{"formula": "Sc3ZrO", "sg": "Pm-3m", "case": "neutral O vacancy, 35-atom cell, from the pure elements", "xc": "MACE-MPA-0 (machine-learned potential)", "formation enthalpy [eV]": 5.69}
{"formula": "La₄Pt₃Au", "sg": "Pmm2", "case": "neutral antisite gold on the platinum sublattice (site 3 of 3), 32-atom simulation cell, with respect to the elemental phases", "xc": "HSE06", "remark": "doubtful: it includes the strain energy of another functional's geometry", "formation enthalpy [eV]": 0.81}
{"formula": "W₄Mo", "sg": "I4/m", "case": "neutral antisite tungsten on the molybdenum sublattice, 25-atom supercell, W-rich conditions", "xc": "HSE06", "remark": "doubtful: it includes the strain energy of another functional's geometry", "formation enthalpy [eV]": 0.03}
{"formula": "Ag9Zn2Ga", "sg": "P4/mmm", "case": "neutral Zn-on-Ag antisite (site 4 of 4), 24-atom cell, from the pure elements", "xc": "HSE06", "remark": "doubtful: it includes the strain energy of another functional's geometry", "formation enthalpy [eV]": -0.14}
{"formula": "PdTe₂", "sg": "Pnma", "case": "neutral vacant tellurium site (site 2 of 2), 24-atom supercell, Te-rich conditions", "xc": "r2SCAN", "formation enthalpy [eV]": 1.11}
{"formula": "Ru3NiAl6", "sg": "Amm2", "case": "neutral Ru vacancy (next to 9 Al, 1 Ni and 4 Ru), 30-atom cell, from the pure elements", "xc": "PET-MAD-S 1.6 (machine-learned potential)", "formation enthalpy [eV]": 1.88}
{"formula": "Sc₈C₃N", "sg": "R3̄m", "case": "neutral hydrogen interstitial, 48-atom simulation cell, with respect to the elemental phases", "xc": "PET-OMAD-S (machine-learned potential)", "formation enthalpy [eV]": -1.07}
{"formula": "Li₂CaThTe₄", "sg": "P2/m", "case": "neutral vacant lithium site (site 2 of 2), 32-atom simulation cell, with respect to the elemental phases", "xc": "r2SCAN", "formation enthalpy [eV]": 2.91}
{"formula": "Ca₂AgZn₄Ge₃", "sg": "P4̄m2", "case": "neutral vacant germanium site (4-fold site), 30-atom simulation cell, with respect to the elemental phases", "xc": "MACE-MPA-0 (machine-learned potential)", "formation enthalpy [eV]": 1.13}
{"formula": "NiIn₂Te₄", "sg": "I4̄", "case": "neutral antisite nickel on the indium sublattice (site 1 of 2), 35-atom simulation cell, with respect to the elemental phases", "xc": "r2SCAN", "formation enthalpy [eV]": 1.05}
{"formula": "V3Cr5", "sg": "Im-3m", "case": "neutral V vacancy, 32-atom cell, Cr-rich", "xc": "PBEsol", "formation enthalpy [eV]": 3.95}
{"formula": "Zr₃GeSi", "sg": "C2/m", "case": "neutral vacant zirconium site (next to 4 Ge and 2 Si), 30-atom simulation cell, with respect to the elemental phases", "xc": "PBEsol", "formation enthalpy [eV]": 4.10}
{"formula": "Sr₃La₄O₉", "sg": "R3", "case": "neutral vacant oxygen site (site 3 of 3), 32-atom simulation cell, with respect to the elemental phases", "xc": "r2SCAN+D4", "formation enthalpy [eV]": 6.60}
{"formula": "InGa₂Al₂P₅", "sg": "Cm", "case": "neutral vacant phosphorus site (next to 1 Al, 1 Ga and 2 In), 30-atom simulation cell, with respect to the elemental phases", "xc": "PBEsol", "formation enthalpy [eV]": 2.77}
{"formula": "TaNbW₂Co₁₂", "sg": "P3m1", "case": "neutral vacant tungsten site (site 2 of 2), 48-atom simulation cell, with respect to the elemental phases", "xc": "PBEsol", "remark": "doubtful: the cells may be in different spin or electronic states, so their differences needn't come from the stated change", "formation enthalpy [eV]": 4.50}
{"formula": "Na₂In₂SiS₆", "sg": "Cc", "case": "neutral antisite indium on the sodium sublattice (5-fold site), 44-atom simulation cell, with respect to the elemental phases", "xc": "r2SCAN+D3(BJ)", "remark": "doubtful: it includes the strain energy of another functional's geometry", "formation enthalpy [eV]": 2.24}
{"formula": "NbPtCu", "sg": "P-6m2", "case": "neutral Nb vacancy, 36-atom cell, from the pure elements", "xc": "r2SCAN+SOC", "remark": "doubtful", "formation enthalpy [eV]": 3.32}
{"formula": "YScPt4Al2", "sg": "P-6m2", "case": "neutral Al vacancy, 32-atom cell, from the pure elements", "xc": "SG4", "remark": "doubtful: it includes the strain energy of another functional's geometry", "formation enthalpy [eV]": 3.23}
{"formula": "Y₆ScAlN₈", "sg": "R3̄m", "case": "neutral nitrogen interstitial, 48-atom simulation cell, with respect to the elemental phases", "xc": "MACE-MPA-0 (machine-learned potential)", "formation enthalpy [eV]": 1.20}
{"formula": "GaAl4P4Sb", "sg": "Cm", "case": "neutral P vacancy (site 2 of 4), 30-atom cell, from the pure elements", "xc": "PBEsol+D3(BJ)", "remark": "doubtful: it includes the strain energy of another functional's geometry", "formation enthalpy [eV]": 3.55}
{"formula": "In4GaAlN6", "sg": "R3", "case": "neutral Cu interstitial, 24-atom cell, from the pure elements", "xc": "PBEsol", "formation enthalpy [eV]": 3.37}
{"formula": "Hf₄S₇Se", "case": "neutral vacant sulfur site (site 2 of 7) in a sheet, 36-atom simulation cell, with respect to the elemental phases", "xc": "HSE06", "remark": "doubtful: it includes the strain energy of another functional's geometry", "formation enthalpy [eV]": 4.16}
{"formula": "Sc₃As₂", "sg": "Pnma", "case": "neutral vacant arsenic site (8-fold site), 40-atom supercell, As-rich conditions", "xc": "r2SCAN", "formation enthalpy [eV]": 4.46}
{"formula": "Ti2TaW2N5", "sg": "P3m1", "case": "neutral W vacancy (site 2 of 2), 40-atom cell, from the pure elements", "xc": "HSE06", "remark": "doubtful: it includes the strain energy of another functional's geometry", "formation enthalpy [eV]": 0.16}
{"formula": "MgZn₆Te₇", "sg": "R3m", "case": "neutral vacant zinc site (site 2 of 6), 42-atom simulation cell, with respect to the elemental phases", "xc": "HSE06", "remark": "doubtful: it includes the strain energy of another functional's geometry", "formation enthalpy [eV]": 3.26}
{"formula": "Ni₇Cu₂", "sg": "P6̄2m", "case": "neutral vacant nickel site (12-fold site), 27-atom supercell, Cu-rich conditions", "xc": "SevenNet-l3i5 (machine-learned potential)", "formation enthalpy [eV]": 1.17}
{"formula": "Ti₄SiC₂Sb", "sg": "P6̄m2", "case": "neutral antisite silicon on the carbon sublattice, 32-atom simulation cell, with respect to the elemental phases", "xc": "r2SCAN", "formation enthalpy [eV]": 3.30}
{"formula": "Cd₇ZnS₅Se₃", "sg": "P3m1", "case": "neutral cadmium interstitial, 48-atom simulation cell, with respect to the elemental phases", "xc": "PBEsol", "formation enthalpy [eV]": 1.88}
{"formula": "Fe₃Pt₄PdNi₄", "sg": "Pm", "case": "neutral vacant iron site (next to 5 Ni and 7 Pt), 24-atom simulation cell, with respect to the elemental phases", "xc": "PBEsol", "formation enthalpy [eV]": 1.34}
{"formula": "YPd5Ga", "sg": "P4/mmm", "case": "neutral Ga interstitial, 28-atom cell, from the pure elements", "xc": "r2SCAN+D3(BJ)", "formation enthalpy [eV]": -1.99}
{"formula": "SnGe₂Si₄", "sg": "R3m", "case": "neutral vacant silicon site (site 2 of 8), 42-atom simulation cell, with respect to the elemental phases", "xc": "PBEsol", "remark": "doubtful: it relaxed to a cell whose proportions differ from the given one's by over 8%", "formation enthalpy [eV]": 0.95}
{"formula": "Li₂CdGe", "sg": "Fm3̄m", "case": "neutral vacant lithium site, 32-atom simulation cell, with respect to the elemental phases", "xc": "PET-MAD-S 1.6 (machine-learned potential)", "formation enthalpy [eV]": 0.89}